Sc3ZrC2Te2 (space group P3m1) / r2SCAN / principal EFG component V$_{zz}$ at the Zr site: 2.37 ×10²¹ V/m² / asymmetry parameter of the electric field gradient at Zr: 0.00 / unsigned quadrupole coupling constant (QCC) of Zr: 10.1 MHz / maximum zirconium nuclear quadrupole resonance (NQR) frequency: 3.02 MHz
K$_{4}$MnF$_{6}$ (space group R$\bar{3}$c) / r2SCAN+U / principal EFG component V$_{zz}$ at the Mn site: 0.04 ×10²¹ V/m² / asymmetry parameter of the electric field gradient at Mn: 0.00 / unsigned quadrupole coupling constant (QCC) of Mn: 0.320 MHz / maximum manganese nuclear quadrupole resonance (NQR) frequency: 0.096 MHz / principal EFG component V$_{zz}$ at the F site: 3.26 ×10²¹ V/m² / asymmetry parameter of the electric field gradient at F: 0.25
AuIr(SO$_{4}$)$_{2}$ (space group C2/m) / r2SCAN / principal EFG component V$_{zz}$ at the S site: 2.03 ×10²¹ V/m² / asymmetry parameter of the electric field gradient at S: 0.46 / unsigned quadrupole coupling constant (QCC) of S: 3.41 MHz / maximum sulfur nuclear quadrupole resonance (NQR) frequency: 1.76 MHz
Li$_{3}$YSc$_{2}$Se$_{6}$ (space group C2/m) / r2SCAN / principal EFG component V$_{zz}$ at the Y site: 0.80 ×10²¹ V/m² / asymmetry parameter of the electric field gradient at Y: 0.35 / principal EFG component V$_{zz}$ at the Sc site: -0.185 ×10²¹ V/m² / asymmetry parameter of the electric field gradient at Sc: 0.43 / unsigned quadrupole coupling constant (QCC) of Sc: 0.983 MHz / maximum scandium nuclear quadrupole resonance (NQR) frequency: 0.207 MHz